DFT results

Formula, Space group, Case, Functional, Remark, Result, observed
AuSbAsBr, P3m1, P = 2 GPa, PBE+D3(BJ), -, mean density of states in a window of roughly ±0.4 eV centred on E_F 0.447 states/eV per atom, -
trimolybdenum phosphide (Mo3P), I-42m, "(001) biaxial strain, ε = -3.6%", DFT (PBEsol), -, mean density of states in a window of roughly ±0.4 eV centred on E_F 0.669 states/eV per atom; elastic strain energy 58.32 meV per atom; avg. in-plane stress (+ = tension) -18.50 GPa, -
Hf3NbO8, P4/mmm, -, DFT (PBE), doubtful, mean density of states in a window of roughly ±0.4 eV centred on E_F 0.309 states/eV per atom, -
CeYCo6B4, P6/mmm, -, DFT (PBE), -, mean density of states in a window of roughly ±0.4 eV centred on E_F 0.594 states/eV per atom, -
RuCu4Al10, R-3m, "biaxially strained by +2.4% in the (0001) plane, cell otherwise fixed", DFT (PBEsol), -, mean density of states in a window of roughly ±0.4 eV centred on E_F 0.353 states/eV per atom; elastic strain energy 12.97 meV per atom; avg. in-plane stress (+ = tension) 5.298 GPa, -
Hf2ZrNbO8, P-4m2, "biaxially strained by +1% in the (110) plane, cell otherwise fixed", DFT (PBEsol), doubtful, mean density of states in a window of roughly ±0.4 eV centred on E_F 0.258 states/eV per atom, -
WMoS2Te2, Pm, uniaxial strain ∥ [010]: -1.6%, PBE+D3(BJ), -, mean density of states in a window of roughly ±0.4 eV centred on E_F 0.328 states/eV per atom; elastic strain energy 2.340 meV per atom; axial stress under uniaxial loading (tensile positive) -1.875 GPa, -
manganese disulphide (MnS2), Fd-3m, -, PBE+rVV10L, -, mean density of states in a window of roughly ±0.4 eV centred on E_F 0.308 states/eV per atom; spin polarisation of the electronic states near the Fermi level -13.43 %; largest local spin magnetic moment μ_spin 2.878 μ_B, "MnS2 (pyrite, Pa-3): ordered moment 5 μB (for Mn)"
Ti2NbN3, Pmmm, -, TPSS, -, mean density of states in a window of roughly ±0.4 eV centred on E_F 0.437 states/eV per atom, -
Mo5B6, Cmmm, -, r2SCAN+rVV10+SOC, -, mean density of states in a window of roughly ±0.4 eV centred on E_F 0.377 states/eV per atom, -
PdPt3Ni4Si8, Pm, -, SCAN, -, mean density of states in a window of roughly ±0.4 eV centred on E_F 0.267 states/eV per atom, -
TiMo3Se4Te4, Pm, "(001) biaxial strain, ε = +2.4%", DFT-LDA, -, mean density of states in a window of roughly ±0.4 eV centred on E_F 0.528 states/eV per atom, -